Compound & Case & Method & Remark & Result \\
\hline
reaction [Ru(C$_{2}$H$_{4}$NO$_{2}$)$_{2}$(H$_{2}$O)$_{2}$]⁺ + C$_{2}$H$_{4}$NO$_{2}$⁻ ⇌ [Ru(C$_{2}$H$_{4}$NO$_{2}$)$_{3}$] + 2 H$_{2}$O in aqueous solution & ligand, in any protonation state: glycinate & ωB97M-V/C-PCM//B3LYP-D4 with no outer waters & the same calculation in ωB97M-V/SMD missed its lab check & decadic logarithm of the complexation constant at 25 °C 23.8 \\
amorphous gallium zinc oxide with an atomic Ga:Zn ratio of 5:1 & Ga atom (bonded to 4 O; 3.98 Å from the defect) at an O vacancy (charge 0; the missing O was bonded to 3 Ga; nearest metals Ga at 1.5 Å, Ga at 1.6 Å, Ga at 2.1 Å, Ga at 3.6 Å and Ga at 3.7 Å) & r2SCAN & not checked against measurements; a learned potential made the glass; with the core hole its sign may differ & Ga 1s XPS binding energy shift (initial-state approximation) referenced to the mean of all Ga sites in the defect-free film -0.17 eV; initial-state contribution to the Ga 1s binding energy shift, referenced to the same atom with no defect present -0.14 eV \\
ferroelectric orthorhombic (Pca2_1) Hf$_{0.5}$Zr$_{0.5}$O$_{2}$(001) sandwiched between RuAl(110) electrodes under short-circuit conditions & 8 cation planes thick, ordered alloy, CsCl-type RuAl strained to fit the film, abrupt single-domain model, polarization counted from cubic fluorite, with 1 O removed for each outermost cation at its top interface, polarized away from the top interface & r²SCAN+rVV10 & not checked against measurements & top-interface CBO shift from the stoichiometric-interface value -0.14 eV \\
ZB gallium(III) arsenide & defect pair of Ga on the As site and Te replacing As, charge 0, spin 1/2, about Cs symmetry, nucleus: As with 4 Ga at 2.45 to 2.46 Å, 4.1 Å from the atom with the most spin, mean of 2 alike & HSE06 & the isotropic part lacks core polarization; in a test radical the isotropic part was over 25% off the all-electron value & ⁷⁵As isotropic hfcc 24.6 MHz; axial hyperfine interaction parameter b for ⁷⁵As (where A∥ = a + 2b) 14.1 MHz \\
Ru(CH$_{2}$CHCH$_{2}$)$_{2}$* → Ru(CH$_{2}$CHCH$_{2}$)(CH$_{2}$CCH$_{2}$)* + H* on Ru(0001) & - & harmonic transition-state theory on rev-vdW-DF2 & this method missed its lab check on barriers & log₁₀ of the forward rate constant k$_{f}$ (s⁻¹) at 200 °C 9.2; log₁₀ of the forward rate constant k$_{f}$ (s⁻¹) at 300 °C 9.9; log₁₀ of the forward rate constant k$_{f}$ (s⁻¹) at 400 °C 10.4; log10 of the backward rate constant in site⁻¹ s⁻¹ at 300 °C and unit coverages 5.4 \\
HCO coadsorbed with EtCp on Mo(110) (EtCp preadsorbed at 2.3 nm⁻²) & 1.75 nm² cell & rev-vdW-DF2 & - & net Bader charge of the adsorbate -1.20 e; adsorption-induced work function change 0.07 eV; harmonic ν$_{max}$ of the adsorbate 2856 cm^-1 \\
amorphous In-Zn oxide (In:Zn = 2:1) & O atom (bonded to 4 In; 3.77 Å from the defect) at an O vacancy holding two H (charge 0; as two H on metals; the missing O was bonded to 2 In and 2 Zn; nearest metals Zn at 2.1 Å, In at 2.3 Å, In at 2.5 Å, In at 3.0 Å and Zn at 3.3 Å) & LAK on r²SCAN geometries & such values missed their lab check; a learned potential made the glass; includes a lasting rearrangement of the glass & ¹⁷O QCC (C_Q) -1.79 MHz \\
amorphous In-Ga oxide (In:Ga = 1:2) & O atom (bonded to 1 In and 2 Ga; 2.84 Å from the defect) at interstitial H (charge -1; as a hydroxyl; nearest metals Ga at 2.4 Å, Ga at 2.5 Å, Ga at 2.5 Å, In at 2.9 Å and Ga at 3.2 Å) & LAK on r²SCAN geometries & such values missed their lab check; a learned potential made the glass; metals trap two of the electrons, and in HSE06 such forms are almost never as stable as charge +1 & ¹⁷O QCC (C_Q) 5.27 MHz \\
(101) face of α-cristobalite (SiO$_{2}$) bearing 4.9 single silanols (≡Si–OH) per square nanometre & reaction O-Y(C5H5)2* + H2O → O-Y(C5H5)(OH)* + CpH (co-reactant's ligand exchange; following O-H* + YCp3 → O-Y(C5H5)2* + CpH; the grafted Y is bonded to one O and one OH of the surface), 1.63 nm² cell & HSE06-D3(BJ)//r²SCAN+rVV10 & not checked against measurements & reaction energy after byproduct desorption, relative to the separated reactants 0.76 eV; E$_{rxn}$ at the preferred site among those considered (non-interacting reactants to non-interacting products) -0.04 eV; reaction energy ΔE from non-interacting reactants to adsorbed products, desorption not included -0.25 eV; energy required to desorb the gaseous product 1.01 eV \\
wurtzite aluminum nitride & defect pair of Sc replacing Al and Zr replacing Al, charge -1, spin 1, about Cs symmetry, nucleus: N with 2 Al at 1.80 Å, 1 Zr at 2.09 Å and 1 Sc at 2.12 Å, 2.09 Å from the atom with the most spin & HSE06 & the sign means little, as η is near 1 & C$_{Q}$(¹⁴N) -0.67 MHz; η$_{Q}$ 0.95 \\
gaseous Ag(PF3) & name: (trifluorophosphine)silver & binary-encounter-Bethe (BEB) theory on G0W0 levels//ωB97X-D3(BJ) & not checked against measurements & total electron-impact ionization cross section at 8 eV 0.284 Å²; total electron-impact ionization cross section at 10 eV 0.743 Å²; total electron-impact ionization cross section at 12 eV 1.15 Å²; total electron-impact ionization cross section at 15 eV 2.25 Å²; total electron-impact ionization cross section at 20 eV 4.26 Å²; total electron-impact ionization cross section at 30 eV 7.65 Å² \\
β-Si3N4(0001) with 6.0 NH2 and 6.0 NH per nm² & etch step (*N)2Si(OH)2 + HF(g) → (*N)SiF(OH)2 + *NH (HF breaking the Si-N back bond; once the site has reacted with 1 H2O; the site also has a dative bond to *NH2), 1.50 nm² cell & HSE06-D3(BJ)//r²SCAN+rVV10 with a ωB97M-V cluster correction & r2SCAN+rVV10 missed its lab check on barriers; a higher saddle may lie on the way; a lower path may exist; includes the relief of any strain from the step before; other bonds change too & reverse activation barrier 2.43 eV \\
inward diffusion of B at the stepped Rh(211) surface & 1.4 B atoms/nm², from its most stable site on the surface to that up to 2.15 Å deep & BEEF-vdW + harmonic transition-state theory on rescaled rev-vdW-DF2 geometries and vibrations & not checked against measurements & log₁₀[k(200 °C)/s⁻¹] 3.3; log₁₀[k(300 °C)/s⁻¹] 5.0; log₁₀[k(400 °C)/s⁻¹] 6.2 \\
amorphous indium zinc oxide with an atomic In:Zn ratio of 1:2 & O atom (neighbours Zn at 1.99 Å (which has 4 O), Zn at 2.07 Å (4 O), In at 2.10 Å (5 O), In at 2.11 Å (5 O)), defect-free, quenched sample 6 & LAK ΔSCF on r²SCAN geometries & not checked against measurements; a learned potential made the glass & O 1s core-level binding energy shift relative to the O average in the defect-free film 0.27 eV \\
reaction Si2H6* → SiH3SiH2* + H* on Si-terminated IrSi(011) (axes b < a < c) precovered with 4.4 PF3 per nm² & 1.57 nm² cell & RPBE//rev-vdW-DF2 & the surface itself rearranges; a bond is so stretched that an adsorbate may be little more than its pieces; the saddle has no imaginary mode on a rigid slab; the top lies below the separated reactants or products & reverse E$_{a}$ relative to isolated adsorbed products -0.09 eV \\
amorphous indium zinc oxide with an atomic In:Zn ratio of 1:1 & O atom (bonded to 3 In and 1 Zn; 2.95 Å from the defect) at interstitial H (charge -1; as H on metal; nearest metals Zn at 1.6 Å, In at 2.0 Å, In at 2.7 Å, Zn at 2.7 Å and Zn at 2.8 Å) & r2SCAN & such values missed their lab check; a learned potential made the glass; usually not the lowest form at this charge; includes a lasting rearrangement of the glass & ¹⁷O QCC (C_Q) -2.33 MHz; asymmetry parameter η of the electric field gradient tensor 0.26 \\